First-principles data

| compound | case | theory | E_vac − E_VBM [eV] |
|---|---|---|---|
| AsI₆Li₂Tl | (112̄0)-oriented slab, about 11 Å thick (on the ordered crystal's own axes) | r²SCAN | 6.3 |